Computed values

- [Ta(SO4)(OH)3(H2O)2]⁰(aq), distorted octahedral, singlet, ligand bound by 1 sulfuryl O; ligand, in any protonation state: sulfate: ωB97M-V/SMD//B3LYP-D4 with no outer waters Wiberg bond order from Ta to the ligand's sulfuryl O 0.67, smallest Wiberg bond order among the Ta–OH bonds 1.00, highest Wiberg bond index (WBI) between Ta and a hydroxide ligand 1.03, minimum tantalum–water Wiberg bond index 0.33, highest Wiberg bond index (WBI) between Ta and a coordinated water molecule 0.37